HCHO on Si(100)-(2×1) bearing an OH–H pair on every dimer in the same-side (non-alternating) arrangement along the row (non-dissociative adsorption, θ = 0.85 nm⁻²) was studied in rev-vdW-DF2//r2SCAN+rVV10 (remark: not checked against measurements; at best metastable, as a reacted form is lower in r2SCAN+rVV10), where its adsorption energy (negative if bound) equals -0.50 eV. EtSH adsorbed on Ru(0001), with a full layer of H in fcc hollows (non-dissociative adsorption, θ = 0.99 nm⁻²) was studied in RPA@PBEsol//r2SCAN+rVV10 (remark: not checked against measurements), where its adsorption energy (negative if bound) equals -0.24 eV. AlCl3/β-Si3N4(0001) with 6.0 OH and 6.0 NH per nm² (non-dissociative adsorption, θ = 0.67 nm⁻²) was studied in CCSD(T)-corrected RPA+rSE//r2SCAN+rVV10 (remark: not checked against measurements; counts from the monomer, though the vapour can be largely dimers; the surface is metastable, as it has a lower form; a bond of the surface opens), where its adsorption energy (negative if bound) equals -2.06 eV. trimethylsiloxy-functionalized α-cristobalite SiO2(101) (2.4 OSiMe3 and 2.4 OH per nm²) with adsorbed HCOOH (non-dissociative adsorption, θ = 0.61 nm⁻²) was studied in RPBE-D3//r2SCAN+rVV10 (remark: not checked against measurements; distant slab atoms move, so it may depend on the cell's size; one of several forms of this termination; at best metastable, as a reacted form is lower in r2SCAN+rVV10), where its adsorption energy (negative if bound) equals -0.58 eV. Within rev-vdW-DF2//r2SCAN+rVV10, AlMe2(OiPr) adsorbed on fluorinated monoclinic HfO2(-111), with 18.3 F per nm² (non-dissociative adsorption, θ = 0.76 nm⁻²) (remark: not checked against measurements; counts from the monomer, though the vapour can be largely dimers; the surface is metastable, as it has a lower form; a bond of the surface opens) is found to have an adsorption energy (negative if bound) of -2.11 eV. Within rev-vdW-DF2, Rh(211) with adsorbed C2H6 (remark: this method missed its lab check) is found to have an adsorption energy (negative if bound) of -0.39 eV and a formation energy (against CH4(g) and H2(g)) of 0.32 eV. Within r2SCAN+rVV10, Zr(NEtMe)4 adsorbed on fluorinated wurtzite ZnO(10-10), with 11.9 F per nm² (coverage 0.50 per nm², intact) (remark: not checked against measurements; the surface is metastable, as it has a lower form; a bond of the surface opens) is found to have an adsorption energy (negative if bound) of -3.05 eV. Within HSE06-D3//r2SCAN+rVV10, cyclohexene adsorbed on hydroxylated α-Al2O3(0001), with 15.3 bridging OH per nm² (non-dissociative adsorption, θ = 0.73 nm⁻²) (remark: not checked against measurements) is found to have an adsorption energy (negative if bound) of -0.65 eV.